Computed values

Task: estimate the r²SCAN+rVV10 result for the Td-WTe2 (001)/orthorhombic AlGaN2 (010) [wurtzite (10-10)] interface (remark: this method failed a lab check: work of separation).
Answer: work per unit area to separate the interface into two free surfaces 0.44 J m⁻²